Computed values

Formula & Case & Theory & Remark & Result \\
\hline
CuAu-I ordered In0.5Ga0.5As & chromium-on-gallium substitution (Cr_Ga), total magnetic moment 3 μB for q = 0 and 4 μB for q = -1 & HSE06 & from an extrapolated curve; such barriers missed their lab check, and real ones can be far lower & classical h⁺ capture barrier (CCD curve crossing, q_initial = -1) 0.11 eV \\
silicon & gallium substitutional paired with a gold substitutional (Ga_Si–Au_Si), total magnetic moment 2 μB for q = 0 and 1 μB for q = -1 & r2SCAN & the spin is unsure; from an extrapolated curve; such barriers missed their lab check, and real ones can be far lower & electron capture barrier E_b (classical, CCD, initial charge state q = 0) 0.21 eV \\